Simulation summary

Within HSE, Ga on Al's site next to Hf on Al's site in wurtzite AlN (P63mc) is found to have a pairing energy (Fermi energy at the valence band edge, positive if bound) of 0.02 eV, a pairing energy (Fermi energy at mid-gap, positive if bound) of 0.02 eV, a pairing energy (Fermi energy at the conduction band edge, positive if bound) of 0.42 eV and a pairing energy (neutral defects, positive if bound) of 0.01 eV. Within HSE, migration of the Co interstitial in monoclinic hafnium oxide (net charge 0, unpaired electrons: 1) (remark: this method missed its lab check) is found to have a hopping barrier within the (1 0 0) plane of 2.19 eV. Within r2SCAN with HSE06 band edges, wurtzite beryllium selenide is found to have a p-type pinning energy E_pin(p) − E_VBM of -0.89 eV and an n-type Fermi-level limit below the conduction band edge of 1.14 eV. Within DD-RSH-CAM, a N vacancy in cubic Mg4P6N12S (I-43m, #217) is found to have a (+3/+1) transition level above the valence band of 1.48 eV, a (+3/+1) transition level below the conduction band of 6.08 eV, a (+1/0) donor level above the valence band of 3.97 eV, a (+1/0) donor level below the conduction band of 3.59 eV, a (0/-1) acceptor level above the valence band of 4.10 eV and a (0/-1) acceptor level below the conduction band of 3.46 eV. The (110) surface of NiCoCr4S8 (F-43m) (ending in half a plane of S over half a plane of Cr, half a plane of S and NiCoCr2S4, from the bulk band edges) was studied in r²SCAN, where its IP equals 5.7 eV. Within HSE, a native S interstitial in berndtite (tin disulfide) (P-3m1, #164) (remark: further charges may be stable) is found to have a (+4/+2) transition level above the valence band of 0.82 eV, a (+4/+2) transition level below the conduction band of 1.50 eV, a (+2/0) transition level above the valence band of 1.14 eV and a (+2/0) transition level below the conduction band of 1.18 eV. Within r2SCAN with HSE06 band edges, a Mg-for-Y substitution in orthorhombic Y3O4Br (Cmcm, #63) (4c position, (x, y, z) = (0, 0.38, 0.25), growth chemical potentials minimizing the defect's E_form) is found to have a formation energy E_f of the defect with charge +1 for a Fermi level at the top of the valence band of 2.95 eV, a formation energy E_f of the defect with charge 0 for a Fermi level at the top of the valence band of 2.80 eV and a formation energy E_f of the defect with charge -1 for a Fermi level at the top of the valence band of 3.94 eV. the triclinic C28H28Br2Cd2N4O10(101) surface (P-1, #2) (terminated by a half-occupied layer of H, with H, O, H, a half-occupied layer of H and 2 H beneath, from the bulk band edges) was studied in HSE, where its conduction band minimum below the vacuum level equals 2.4 eV.